Calculated properties

A surface Ru atom (bonded to 2 H and 9 Ru; level with the adsorbate-free surface's top heavy atom; one of 3 alike) beside reacted ZrCp(NMe2)3 (turned into C11H24N3Zr (with H from the slab, with no bond to the surface)) on Ru(0001) slab with H adatoms in threefold fcc sites at full monolayer coverage (coverage 0.99 per nm²) was studied in r2SCAN on r2SCAN+rVV10 geometries (remark: other products may be lower), where its Bader charge of Ru (ground state) equals 0.08 e and its Bader charge of Ru (with the core hole, counting its charge) equals -0.22 e.